InHf3F15 in R-3c
functional: DFT-r2SCAN
average frequency weighted by the In partial VDOS: 192 1/cm
average frequency weighted by the Hf partial VDOS: 179 1/cm
average frequency weighted by the F partial VDOS: 322 1/cm